Compound; Symmetry; Theory; Formation energy per atom [eV/atom]
rhombohedral CdZn4O5; R3m; PBEsol; -1.4